Simulation summary

Task: estimate the rev-vdW-DF2 result for the band of the Si-O stretch of OH bonded to Hf and Si (one mode per cell) at the reacting site after the step O-H* + HfCl4 → O-HfCl3* + HCl on amorphous SiO2 surface model (OH coverage = 4.1 nm⁻²) (cell area 1.5 nm²) (remark: one small patch, and a learned potential made the glass; the product may have lower forms).
Answer: mean length of the stretching bonds 1.687 Å